| formula | symmetry | theory | calculated bandgap energy [eV] |
|---|---|---|---|
| BiCrTaO6 | Cmm2, orthorhombic | r2SCAN+U | 0.19 |